First-principles data

* Si(110)/SiO$_{2}$/HfO$_{2}$ stack, O vacancy (charge 0; 2.5 Å into the amorphous SiO2 from the Si/SiO2 interface at the channel's upper face; nearest its centre are Si at 1.3 Å, Si at 1.3 Å and O at 2.0 Å) in a stack: PBEsol on HSE06 geometries (remark: atoms' shifts narrowly missed their lab check; one small model of the interface) defect-induced initial-state O 1s core-level shift for one atom 2.7 Å from the defect center -0.08 eV, defect-induced initial-state O 1s core-level shift for one atom 2.8 Å from the defect center 0.06 eV, defect-induced initial-state Si 2p core-level shift for one atom 3.2 Å from the defect center 0.03 eV, defect-induced initial-state Si 2p core-level shift for one atom 3.4 Å from the defect center 0.04 eV, defect-induced initial-state O 1s core-level shift for one atom 3.5 Å from the defect center -0.10 eV, defect-induced initial-state O 1s core-level shift for one atom 3.6 Å from the defect center 0.00 eV
* gas-phase dissociative ionization e⁻ + PH(OMe) → P(OMe)⁺ + H + 2 e⁻: ωB97M-V//ωB97X-D3(BJ) (remark: not checked against measurements) 0 K thermochemical threshold energy 10.95 eV
* pristine molybdenum (110) substrate, surface Mo atom (bonded to H and 10 Mo; level with the adsorbate-free surface's top heavy atom; one of 4 alike) beside the adsorbed product of the step SiH3* → SiH2* + H* (earlier: SiH4 dissociates at its bond to H), coverage 0.89 × 10¹⁴ cm⁻²: r2SCAN+rVV10 (remark: the product may have lower forms) r(Mo-H) 2.03 angstrom, minimum Mo–Mo bond length 2.66 angstrom, d$_{max}$(Mo–Mo) 3.14 angstrom
* cubic magnesium oxide in Fm$\bar{3}$m, hydrogen dopant on an oxygen site (HO), q = +1: r2SCAN H off-centering distance d$_{off}$ 0.00 angstrom
* gaseous MoCl2(OEt)⁺, triplet, cation of: dichloro(ethoxo)molybdenum: B2GP-PLYP-D3(BJ)//ωB97X-D3(BJ) (remark: the singlet is spin-contaminated, so the true gap is probably about twice this) singlet–triplet electronic energy gap (E$_{S}$ − E$_{T}$) 0.26 eV
* gas-phase dissociation Ta(CH2Ph)Cl4⁺ → TaCl4 + CH2Ph⁺: ωB97M-V//ωB97X-D3(BJ) (remark: not checked against measurements) dissociation energy D_0 0.92 eV
* decomposition of CHNH* into HCN* and H* over the Mo/Si-terminated (110) facet of MoSi$_{2}$ in its tetragonal phase: rev-vdW-DF2 d(N–H) at the transition state for the bond being cleaved 1.61 angstrom, rigid-slab imaginary frequency at the first-order saddle point, given as a positive number 868 cm⁻¹, transition-state net Bader charge of the adsorbate -1.80 e, ZPE correction to the forward barrier -0.20 eV
* hexagonal tungsten carbide in P$\bar{6}$m2, free-standing 0.71 nm thick (0001) film, 5 atomic layers, W-terminated on both sides, T = 300 K, transport along [1$\bar{1}$00]: RPBE on rescaled r2SCAN geometries (remark: not checked against measurements) ballistic conductance per unit width 5.17 G₀/nm, ballistic conductance per unit area 0.560 ×10¹⁵ S/m², ballistic conductance per area normalized to the bulk value 2.04, CRTA conductivity divided by the bulk value at identical τ 1.92
* hydroxyl-terminated α-Al$_{2}$O$_{3}$(0001) (15.3 μ-OH/nm²), band of the antisymmetric Hf-Cl stretch of Cl bonded to Hf (one mode per cell) at the reacting site after the step O-H* + HfCl4 → O-HfCl3* + HCl, cell area 1.4 nm²: PBEsol (remark: not checked against measurements; the product may have lower forms; less sure, as it couples to atoms that were held; rough, from few k-points) infrared band strength per cell, summed over the two in-plane axes 82 km/mol
* w-CoO(0001) with a bridging OH density of 5.7 × 10¹⁴ cm⁻² (Co native oxide model), reaction SiMe3(NMe2) → SiMe3* + NMe2* (SiMe3(NMe2) = (dimethylamino)trimethylsilane), at a gas pressure of 10 Pa, in a 1.40 nm² simulation cell: transition-state theory on rev-vdW-DF2//r2SCAN+rVV10 (remark: this method missed its lab check on sticking probabilities; a higher saddle may lie on the way; no saddle was found; the product can fall back, so it assumes a further step that takes 1 s; this method nearly closes the oxide's gap; with estimated vibrations) log₁₀ of the net reaction rate per surface site (s⁻¹) at 150 °C, side reactions ignored -3.8, log₁₀ of the net reaction rate per surface site (s⁻¹) at 250 °C, side reactions ignored -5.8, log₁₀ of the net reaction rate per surface site (s⁻¹) at 350 °C, side reactions ignored -7.2, log₁₀ of the net reaction rate per surface site (s⁻¹) at 450 °C, side reactions ignored -8.1
* t-ZrO$_{2}$:Ba (P42/nmc) with 9.38% Ba on the cation sublattice and 4.69% charge-compensating V_O on the O sublattice, zero stress, one Zr$_{29}$Ba$_{3}$O$_{61}$ special quasirandom structure (SQS): HSE06 (remark: not checked against measurements; the tetragonal cell is distorted, and is tetragonal only on average) mean optical dielectric constant 4.59
* gaseous LaO(OH), name: hydroxooxolanthanum: binary-encounter-Bethe (BEB) theory on Hartree-Fock orbitals with an ωB97M-V threshold (remark: not checked against measurements; Hartree-Fock's electronic state may differ from DFT's) maximum total electron ionization cross section σ$_{max}$ 9.48 Å², electron energy at the ionization cross section maximum 80 eV
* Si$_{32}$P$_{4}$O$_{74}$ model of phosphosilicate glass with one phosphorus atom per eight silicon atoms, reaction P-O + H2O → P-OH + H-O of one molecule with one P-O bond, for one 1.57 Å bond taken as typical, with O (linking 1 P and 1 Si at 132°) displaced from the attacked P (4-fold coordinated by O): transition-state theory on r2SCAN+rVV10 (remark: not checked against measurements; the glass is a bond-switching model; the highest of 2 saddles; the H passes by way of another atom; a higher saddle may lie on the way; no tunnelling or back reaction) pre-exponential factor including the ZPE term at 900 °C (log10 of the value in s⁻¹) 12.0
* isolated slab with 8 metal-atom layers built from bulk ferroelectric Pca21 Hf$_{0.5}$Zr$_{0.5}$O$_{2}$ in the (101) orientation, polar axis c, Hf and Zr in alternate planes, with 1 × (O²⁻ added on the positive face and O²⁻ taken off on the negative face) per 37 Å² cell: HSE06 on r2SCAN+rVV10 geometries (remark: not checked against measurements; includes the effect of the field from its faces' net charge; it may have no barrier to the lower form; only metastable) surface excess energy per unit area relative to the parent crystal, averaged over both sides 1.987 J/m², energy above the bulk monoclinic (P21/c) polymorph 636.9 meV per cation, reaction energy per pair of charges placed on the surfaces, relative to the clean slab (negative if favourable) 0.877 eV
* Mg and Ge co-doped wurtzite AlN (25% and 25% of cation sites, respectively), stress-free, Al$_{24}$Mg$_{12}$Ge$_{12}$N$_{48}$ SQS supercell, one configuration, monodomain: LDA (remark: not checked against measurements) piezoelectric coefficient e$_{33}$ 1.38 C m⁻², piezoelectric coefficient e$_{31}$ -0.58 C m⁻², piezoelectric coefficient e$_{15}$ -0.36 C m⁻², effective piezoelectric stress coefficient e$_{31}$,f of a clamped film -1.02 C m⁻²
* tetragonal ditantalum silicide in I4/mcm, jump of one host Si atom into a neighboring Si vacancy, 2.53 Å hop along (0, 0, 0.5) in fractional coordinates: PBEsol (remark: not checked against measurements) energy barrier E$_{b}$ 1.38 eV
* gaseous Ta(O)Me3, name: trimethyloxotantalum: B2GP-PLYP-D3(BJ)//ωB97X-D3(BJ) (remark: not checked against measurements) vertical ionisation energy (VIE) 10.08 eV, first adiabatic ionization energy 9.44 eV, adiabatic electron affinity E$_{ea}$ 0.10 eV, VDE of the anion 0.71 eV
* cubic nickel monoaluminide in Pm$\bar{3}$m, free-standing 1.42 nm thick (110) film, 7 atomic layers thick, [001] transport direction, T = 300 K: r2SCAN (remark: not checked against measurements) conductance per unit width in the ballistic limit (Fermi energy shifted by -0.2 eV) 16.9 G₀/nm, conductance per unit width in the ballistic limit (Fermi energy shifted by -0.1 eV) 17.2 G₀/nm, conductance per unit width in the ballistic limit (Fermi energy shifted by +0.1 eV) 17.5 G₀/nm, conductance per unit width in the ballistic limit (Fermi energy shifted by +0.2 eV) 17.2 G₀/nm
* SiO$_{2}$(0001) α-quartz slab, initially clean with siloxane termination, following replacement of oxygen by fluorine (3.5 O nm⁻², 2 F for each), 1.44 nm² surface cell: rev-vdW-DF2//r2SCAN+rVV10 (remark: a rebuilt layer, which a real surface needn't reach) vacuum potential energy step change from the unmodified surface, relative to the deep-slab potential 0.52 eV
* single Ni adatom on a freestanding 1T-HfSe$_{2}$ monolayer: dielectric-dependent range-separated hybrid r2SCAN (remark: such values missed their lab check) E(0/-) - E$_{VBM}$ 1.74 eV, E$_{CBM}$ - E(0/-) 0.31 eV, position of the 0/-1 defect transition level relative to E$_{vac}$ -4.75 eV, E(-/2-) - E$_{VBM}$ 2.11 eV, E$_{CBM}$ - E(-/2-) -0.06 eV, position of the -1/-2 defect transition level relative to E$_{vac}$ -4.38 eV
* ferroelectric LiTaO3 in R3c, Al on Ta's site: HSE06 (remark: a charge may not be stable; the host's gap is unsure) E(3+/2+) - E$_{VBM}$ 1.11 eV, E$_{CBM}$ - E(3+/2+) 4.37 eV, E(2+/+) - E$_{VBM}$ 1.31 eV, E$_{CBM}$ - E(2+/+) 4.18 eV
* the aqueous conversion of [Ni(C7H5N2)(H2O)5]⁺ (octahedral, triplet, ligand bound by 1 ring N) to [Ni(C7H6N2)(OH)(H2O)4]⁺ (octahedral, triplet, ligand bound by 1 ring N, protonated at ring N), balanced by liquid water; ligand, in any protonation state: benzimidazole: ωB97M-V/SMD//B3LYP-D4 with 12 explicit outer waters and a learned potential's vibrations (remark: not checked against measurements; unsure by about 10 kJ/mol) ΔG° at 25 °C 1.0 kJ mol⁻¹
* bixbyite indium oxide, copper dopant on an indium site (CuIn), at the In site with 6 O neighbors (average distance 2.18 Å), spin moment 3 μB in the +1 charge state and 2 μB in the 0 charge state: HSE06 + one-dimensional multiphonon theory (remark: the spin is unsure; other routes probably dominate; such values missed their lab check badly, and real capture can be far faster) σ$_{n}$ (direct multiphonon, 300 K, q = +1) 5.5e-20 cm², σ$_{n}$ (direct multiphonon, 150 K, q = +1) 4.1e-21 cm², σ$_{n}$ (direct multiphonon, 450 K, q = +1) 3.8e-19 cm², electron capture coefficient C$_{n}$ at 300 K by direct multiphonon capture, initial charge state +1 1.4e-12 cm³/s, E$_{a}$ of the electron capture cross section around 300 K, defect initially in charge state +1 0.12 eV
* a-InGaZnO$_{4}$ functionalized with OH at 6.9 groups/nm², Cl atom (bonded to Si; accepting an H bond from O; one of 3 alike) of intact adsorbed SiCl4, coverage 0.86 × 10¹⁴ cm⁻²: r2SCAN ΔSCF on r2SCAN+rVV10 geometries (remark: not checked against measurements; one small patch, and a learned potential made the glass; the surface is metastable, as it has a lower form; at best metastable, as a reacted form is lower) Cl 2p3/2 core-level shift with respect to Si-bound Cl in gaseous SiCl$_{4}$ -3.00 eV, Cl 2p3/2 BE shift, initial-state part (reference: Cl bonded to Si in gas-phase SiCl$_{4}$) -1.76 eV, final-state contribution to the Cl 2p3/2 core-level shift relative to Cl bonded to Si in gas-phase SiCl$_{4}$ -1.24 eV
* isolated neutral Ar–Ar atom pair, different orbitals for different spins, lowest state found: scalar-relativistic r2SCAN ⟨S²⟩ value at R = 0.15 Å 2.02, ⟨S²⟩ value at R = 0.2 Å 6.00, ⟨S²⟩ value at R = 0.25 Å 6.00, ⟨S²⟩ value at R = 0.3 Å 2.00, ⟨S²⟩ value at R = 0.35 Å 2.00, ⟨S²⟩ value at R = 0.4 Å 2.00
* β-silicon nitride in P6$_{3}$/m, arsenic dopant on a silicon site (AsSi), total magnetic moment 0 μB for q = +1 and 1 μB for q = 0: HSE06 + one-dimensional multiphonon theory (remark: one charge is never the lowest (negative U); other routes probably dominate; depends on where the coupling is taken; such values missed their lab check badly, and real capture can be far faster) σ$_{n}$ (direct multiphonon, 300 K, q = +1) 4.5e-15 cm², σ$_{n}$ (direct multiphonon, 150 K, q = +1) 7.3e-15 cm², σ$_{n}$ (direct multiphonon, 450 K, q = +1) 4.1e-15 cm², electron capture coefficient C$_{n}$ at 300 K by direct multiphonon capture, initial charge state +1 6.2e-08 cm³/s, E$_{a}$ of the electron capture cross section around 300 K, defect initially in charge state +1 -0.01 eV
* gas-phase ion-pair process e⁻ + In(SH)$_{3}$ → In(SH)$_{2}$⁺ + SH⁻ + e⁻: ωB97M-V//ωB97X-D3(BJ) (remark: not checked against measurements) 0 K thermochemical threshold energy 7.96 eV
* zinc-blende GeSi, vacancy–carbon defect pair (VSi–CSi), ordered-alloy cell, N↑ − N↓ equivalent to 0 μB with defect charge 0 and 1 μB with defect charge -1: r2SCAN (remark: the same atoms are lower as another defect; the spin is unsure; such energies were too low in their lab check) vertical luminescence energy for conduction-band electron capture, initial defect charge 0 0.43 eV, vertical defect-to-conduction-band transition energy, initial charge -1 0.62 eV, photon energy of vertical emission on hole capture at charge -1, if radiative 0.15 eV, vertical optical transition energy for hole ionization at q = 0 0.35 eV
* Si(111), with one H on each top Si atom, etch step (*Si)SiH(OH)2 → *SiH + Si(OH)2(g) (Si(OH)2 leaving), 1.15 nm² cell: r2SCAN+rVV10 (remark: not checked against measurements) reaction energy to the adsorbed products, before desorption 1.59 eV
* pristine iridium (111) substrate, C atom (in C2H6Ga; bonded to 3 H and Ga; one of 2 alike) of the adsorbed product of the step GaMe3 → GaMe2* + Me*, coverage 0.98 × 10¹⁴ cm⁻²: PBEsol ΔSCF on r2SCAN+rVV10 geometries (remark: its lab check passed, but had no case like this; the product may have lower forms) C 1s BE (vs. E$_{F}$, one-point calibration to experiment) 282.77 eV
* the gas-phase dissociation ReCl5 → ReCl4 + Cl: r2SCAN-D4//ωB97X-D3(BJ) (remark: not checked against measurements) bond dissociation energy at 0 K 2.89 eV
* TiO$_{2}$ (rutile phase, 8-f.u. supercell, 1 Ti replaced with Hf), coherent (110) epilayer on MoO$_{2}$, Cm symmetry, axes referred to the ideal rutile cell, a ≤ b, monodomain, constant-strain response at 0 K: LDA (remark: the same calculation in r2SCAN+rVV10 missed its lab check; for one orientation of the dopants; the cell is polar, so this may be a frozen ferroelectric's response; undoped rutile TiO2 comes out much too soft) average static dielectric constant 58.7, out-of-plane static dielectric constant 67.3, static ε$_{r}$ (E ∥ a) 49.9, static permittivity ε$_{b}$ 49.9, c-axis static dielectric constant 76.5